Computed values

1. amorphous SiO2 with 4.1 OH per nm², band of the bend of OH bonded to Si (mixed with the motion of the slab's own bonds; the higher in wavenumber of 2 such; one mode per cell) at the reacting site before the step O-H* + SiCl4 → O-SiCl3* + HCl, 1.5 nm² cell: r2SCAN+rVV10 (remark: one small patch, and a learned potential made the glass; less sure, as it couples to atoms that were held) proportion of the band due to the named motion 66 %
2. β-phase Si3N4 (0001) surface with areal densities of 6.0 NH2/nm² and 6.0 NH/nm², band of the twist of CH2 bonded to C and N (mixed with the rock of CH3 bonded to C; one mode per cell) at the reacting site after the step N-Hf(NH2)(NEtMe)2* + NH3 → N-Hf(NH2)2(NEtMe)* + HNEtMe (earlier: Hf(NEtMe)4 binds at N-H and loses NEtMe as HNEtMe, then NH3 replaces the grafted group's NEtMe with NH2, releasing HNEtMe), 1.5 nm² cell: r2SCAN+rVV10 (remark: the product may have lower forms) proportion of the band due to the named motion 74 %
3. NH2/H-terminated AlN(10-10) (one NH2 on each surface Al, one H on each surface N), band of the twist of NH2 bonded to Al and Hf (mixed with the bend of NH bonded to three Al; one mode per cell) at the reacting site after the step N-H* + N-Hf(NH2)3* → (N)2Hf(NH2)2* + NH3 (earlier: HfCl4 binds at N-H and loses Cl as HCl, then NH3 replaces the grafted group's Cl with NH2, releasing HCl (three times)), 0.9 nm² cell: r2SCAN+rVV10 (remark: the product may have lower forms) proportion of the band due to the named motion 79 %
4. amorphous InGaZnO4 slab bearing 6.9 OH per square nanometer of surface, band of the skeletal bend at OH bonded to Ga and In (mixed with the skeletal bend at C bonded to three C and N; In-O stretch of OH bonded to Ga and In; one mode per cell) at the reacting site before the step O-SiH2(NHtBu)* + H2O → O-SiH2(OH)* + tBuNH2 (earlier: SiH2(NHtBu)2 binds at O-H and loses NHtBu as tBuNH2), 1.2 nm² cell: r2SCAN+rVV10 (remark: one small patch, and a learned potential made the glass; less sure, as it couples to atoms that were held) proportion of the band due to the named motion 23 %
5. pristine Ru(0001), band of the bend of CH bonded to two C and Ru (mixed with the rock of CH3 bonded to C; the 3rd highest in wavenumber of 4 such; 2 modes per cell) at the reacting site after the step Cu(acac)2 → Cu(acac)* + acac*, 1.0 nm² cell: r2SCAN+rVV10 (remark: the product may have lower forms) proportion of the band due to the named motion 54 %
6. surface-hydroxylated α-Al2O3(0001) with bridge-bonded OH at an areal density of 15.3 nm⁻², band of the bend of CH bonded to two C (mixed with the C-C stretch of CH bonded to two C; antisymmetric deformation of CH3 bonded to C; the highest in wavenumber of 7 such; one mode per cell) at the reacting site after the step O-H* + Hf(MeCp)2Me(OMe) → O-Hf(MeCp)2(OMe)* + CH4, 1.4 nm² cell: r2SCAN+rVV10 (remark: the product may have lower forms) proportion of the band due to the named motion 50 %
7. amorphous HfO2 slab bearing 6.7 OH per square nanometer of surface, band of the skeletal bend at Hf bonded to six O (mixed with the skeletal bend at Hf bonded to Cl and six O; antisymmetric Hf-O stretch of OH bonded to two Hf; one mode per cell) at the reacting site after the step O-H* + O-HfCl3* → (O)2HfCl2* + HCl (earlier: HfCl4 binds at O-H and loses Cl as HCl), 1.2 nm² cell: r2SCAN+rVV10 (remark: one small patch, and a learned potential made the glass; the product may have lower forms; less sure, as it couples to atoms that were held) proportion of the band due to the named motion 24 %
8. bare Al(111), band of the skeletal bend at C bonded to Al and O (mixed with the skeletal bend at Al bonded to 9 Al and C; motion of the slab's own bonds; one mode per cell) at the reacting site after the step Mo(CO)6 → Mo(CO)5* + CO*, 1.1 nm² cell: r2SCAN+rVV10 (remark: the product may have lower forms) proportion of the band due to the named motion 61 %
9. bare Si(100), with buckled dimers (p(2×2)), band of the torsion of CH3 bonded to N (mixed with the motion of the slab's own bonds; 3 modes per cell) at the reacting site after the step HfCp(NMe2)3 → Hf(C5H5)(NMe2)2* + NMe2*, 1.2 nm² cell: r2SCAN+rVV10 (remark: the product may have lower forms; less sure, as it couples to atoms that were held) proportion of the band due to the named motion 39 %
10. bare GaN(10-10), band of the Ga-Cl stretch of Cl bonded to Ga (one mode per cell) at the reacting site after the step HfCl4 → HfCl3* + Cl*, 1.0 nm² cell: r2SCAN+rVV10 (remark: the product may have lower forms; less sure, as it couples to atoms that were held) proportion of the band due to the named motion 78 %
11. clean Ge(100)-p(2×2) with buckled dimers, band of the skeletal bend at N bonded to two C, Ge and Hf (mixed with the skeletal bend at Ge bonded to three Ge and N; rock of CH3 bonded to C; the highest in wavenumber of 3 such; one mode per cell) at the reacting site after the step Hf(NEtMe)4 → Hf(NEtMe)3* + NEtMe*, 1.3 nm² cell: r2SCAN+rVV10 (remark: the product may have lower forms) proportion of the band due to the named motion 34 %
12. pristine Ir(111), band of the bend of IrH bonded to 9 Ir and Si (mixed with the rock of SiH2 bonded to three Ir; symmetric Ir-Si stretch of SiH2 bonded to three Ir; 2 modes per cell) at the reacting site before the step SiH3* → SiH2* + H* (earlier: SiH4 dissociates at its bond to H), 1.0 nm² cell: r2SCAN+rVV10 (remark: one H had left the Si atom beforehand, which the equation doesn't show) proportion of the band due to the named motion 47 %
13. hydroxylated (001)-oriented monoclinic ZrO2 surface with 7.5 × 10¹⁴ bridging OH/cm², band of the skeletal bend at Zr bonded to six O (mixed with the skeletal bend at Zr bonded to seven O; symmetric Hf-O stretch of O bonded to Hf and two Zr; one mode per cell) at the reacting site after the step O-H* + HfCl4 → O-HfCl3* + HCl, 1.1 nm² cell: r2SCAN+rVV10 (remark: the product may have lower forms) proportion of the band due to the named motion 22 %